Computed values

Compound  System  Functional  Remark  Result
otherwise pristine 2×1-reconstructed silicon (001) surface  band of the Si-Si stretch of SiH bonded to Ge and two Si (mixed with the motion of the slab's own bonds; one mode per cell) at the reacting site after the step SiH2* → SiH* + H* (bridging neighbouring atoms of two dimers in one row (Si and Ge)), 2.4 nm² cell  r²SCAN+rVV10  the product may have lower forms  average interatomic distance in the bonds that stretch 2.365 angstrom; Cartesian spring constant between the bonded atoms along the internuclear axis 7.0 eV/Å²; contrib. of named motion to band 36 %
a-SiO2 surface at a coverage of 4.1 OH/nm²  band of the O-H stretch of weakly hydrogen-bonded OH bonded to Si (one mode per cell) at the reacting site after the step O-H* + SiH2I2 → O-SiH2I* + HI, 1.5 nm² cell  PBEsol  one small patch, and a learned potential made the glass; the product may have lower forms  average interatomic distance in the bonds that stretch 0.986 angstrom